Simulation summary

MS-B86bl gives Zr₂TaSe₆ (#148) (remark: doubtful: it includes the strain energy of another functional's geometry) a formation energy per atom of -1.09 eV per atom.
SevenNet-l3i5 (machine-learned potential) gives BaSrIn2I6 (R3) a formation energy per atom of -1.35 eV per atom.
r2SCAN gives Lu3ScHfN4 (Cm) a formation energy per atom of -1.82 eV per atom.
r2SCAN predicts that Cs3K2AuAs2 (R-3m) has a formation energy per atom of -0.56 eV per atom.
PET-OMAD-S+D3(BJ) (machine-learned potential) gives a sheet of RhTeBr (#12) (1-layer) a formation energy per atom of -0.31 eV per atom.
r2SCAN gives CoNi₄Cu₅ (#12) a formation energy per atom of 0.06 eV per atom.
MS1 gives FeCo₅Zn₂ (#139) (remark: doubtful: it includes the strain energy of another functional's geometry) a formation energy per atom of -0.13 eV per atom.
r²SCAN+D4 predicts that Cu5AgO2 (Cm) (remark: doubtful: it includes the strain energy of another functional's geometry) has a formation energy per atom of -0.23 eV per atom.
LDA predicts that Cu2HgGeSSe3 (Cm) (remark: doubtful: it includes the strain energy of another functional's geometry) has a formation energy per atom of -0.28 eV per atom.
GAM predicts that NaHf₂ZrO₆ (#8) (remark: doubtful: it includes the strain energy of another functional's geometry) has a formation energy per atom of -2.60 eV per atom.
OFR2 gives Zr₄GaC (#124) (remark: doubtful: it includes the strain energy of another functional's geometry) a formation energy per atom of -0.40 eV per atom.
r2SCAN gives La₂Co₂Ge₂N (#12) a formation energy per atom of -0.74 eV per atom.
vdW-DF-cx predicts that RbVN₂ (#122) has a formation energy per atom of -1.15 eV per atom.
r²SCAN-L predicts that BP (#136) has a formation energy per atom of -0.31 eV per atom. Measurements on BP (cubic, F-43m) find a formation enthalpy of -115.5 kJ/mol (298 K).
r²SCAN+D3(BJ) gives Sc₈AsP₃Se₄ (#166) (remark: doubtful: it includes the strain energy of another functional's geometry) a formation energy per atom of -1.89 eV per atom.
r²SCAN+rVV10 predicts that a sheet of Ni₅GaSe₂ (#139) (1-layer) has a formation energy per atom of -0.31 eV per atom.
PBEsol predicts that Pd5Pt3Si (Imm2) has a formation energy per atom of -0.21 eV per atom.
r2SCAN gives Ag₂SnGeSi₂P₆ (#1) a formation energy per atom of -0.07 eV per atom.
MACE-MPA-0+D3(BJ) (machine-learned potential) gives Cu₂HgSiSe₂Te₂ (#39) a formation energy per atom of -0.12 eV per atom.
HSE06 gives Fe₄Pt₅ (#139) (remark: doubtful: it includes the strain energy of another functional's geometry) a formation energy per atom of -0.44 eV per atom.
PBEsol predicts that HfTi2Sb (Cmcm) has a formation energy per atom of -0.45 eV per atom.
WC predicts that Mg8N4H3F (R-3m) (remark: doubtful: it includes the strain energy of another functional's geometry) has a formation energy per atom of -0.88 eV per atom.
PBEsol gives Rb2MgCl2I2 (I4/mmm) a formation energy per atom of -1.77 eV per atom.
rMS-RPBEl gives CaRh2B2 (Fddd) (remark: doubtful: it includes the strain energy of another functional's geometry) a formation energy per atom of -0.58 eV per atom.